First-principles data

clean ruthenium (0001) surface, reaction Ru(tmm)(CO)3 → Ru(tmm)(CO)2* + CO* (Ru(tmm)(CO)3 = tricarbonyl(trimethylenemethane)ruthenium) at a full inhibitor layer of pentanenitrile (bound by BuCN → C5H8N* + ½ H2; 2.5 per nm²), less one molecule per cell,, cell footprint 1.57 nm²
functional: r²SCAN+rVV10
remark: an unconfirmed saddle; the inhibitors move aside, over an unknown barrier
reacting Ru-C distance at the transition state (shorter of two): 1.88 angstrom
longer of the two Ru-C distances involved in the reaction at the transition state: 2.86 angstrom
reacting Ru–Ru distance in the transition state: 2.77 angstrom